Computed values

Q: What does B3LYP give for indium copper oxide (InCu3O2) in P2, #3 (+3.6% biaxial strain in the (001) plane)?
A: The calculated smallest direct gap is 1.052 eV.

Q: What does PBEsol give for ordered Sc0.5Al0.5N in P3m1, #156 (on the lattice of InAlN2)?
A: The calculated smallest direct gap is 2.805 eV.

Task: estimate the PBE result for magnesium cadmium mercury selenide (MgCdHgSe3) in P3m1, #156 (+1.6% biaxial strain in the (11-20) plane).
Answer: calculated smallest direct gap 0.173 eV

Q: What does PBE give for a two-dimensional structure of ordered Hf0.6Zr0.4S2 (+1.5% uniaxial strain along a shortest lattice vector)?
A: The calculated smallest direct gap is 1.287 eV.